Calculated properties

LDA run on PtS2 [P-3m1], sheet, 1 layer finished: cleaving energy = 0.3 J/m²